DFT results

With HSE06 ΔSCF on r2SCAN geometries, we obtain for an O atom (neighbours Ga at 1.85 Å (which has 4 O), Ga at 1.90 Å (5 O), In at 2.09 Å (3 O); 3.79 Å from the defect) at an O vacancy holding one H (charge -1; as H on metal; the missing O was bonded to 2 In and 2 Zn; nearest metals In at 1.5 Å, In at 2.1 Å, Zn at 2.5 Å, Zn at 2.6 Å and Ga at 3.9 Å) in InGaZnO4 in a low-density amorphous state at 5.24 g/cm³ (remark: not checked against measurements; a learned potential made the glass; metals trap two of the electrons, and in HSE06 such forms are almost never as stable as charge +1; without the cell's charged background, about 0.2 eV higher per unit of positive charge) a core-level O 1s binding-energy shift (relative to its element's mean in the defect-free film) of -0.36 eV.